Formula & Space group & System & Method & Calculated band gap [eV] \\
\hline
La2BiSbO6 & R3 & on the lattice of Y2BiSbO6 & HSE & 4.11 \\
ScInSe3 & P2/m & - & HSE & 0.92 \\
C$_{14}$H$_{18}$Cu$_2$Cl$_4$N$_2$ & C2/m, No. 12 & - & HSE06+D3 & 1.45 \\
Ni2Ge & P63/mmc & -1.6% uniaxial strain along [11-20] & GGA-PBEsol & 0.00 \\